Simulation summary

F on O's site in a stack of monoclinic HfO2(010) between W(110) electrodes (9.7 Å from the electrode's outer plane at interface 1, in the monoclinic HfO2, at a site bonded to 3 Hf, 9.4×10¹³ per cm²) was studied in LAK (remark: one site in one model; not checked against measurements), where its E_f at the electrode's EF (F2 and O2 molecule references) equals 0.32 eV.
Within HSE, an O vacancy next to 2 substitutional N on 2 neighboring O sites, near the interface of amorphous HfO2 on amorphous In2O3 (0.6 Å into the amorphous In2O3 from interface 1) (remark: one site in one model) is found to have a net spin moment of the cell at charge +2 of 0.00 μ_B.
Within harmonic transition-state theory on RPBE//rev-vdW-DF2, the reaction Ru(acac)3* → Ru(acac)2* + acac* on Ru(0001) precovered with 3.8 NH per nm² (1.59 nm² cell, acac: acetylacetonate) (remark: the barrier may be too high, as the path starts above the reactants' lowest state; DFT didn't follow the whole path; may be too fast, as any rise to the separated fragments isn't counted; the reactant is unbound in this method, so this means little) is found to have a log10(kf/s⁻¹) at 200 °C of 6.2, a log10(kf/s⁻¹) at 300 °C of 7.3 and a log10(kf/s⁻¹) at 400 °C of 8.1.
ZB GaN:Be,O (4.17% of cations replaced by Be, 4.17% of anions by O) (stress-free, one quasi-random Ga46Be2N46O2 cell) was studied in LDA (remark: not checked against measurements), where its ΔE relative to wurtzite equals 11.0 meV per formula unit.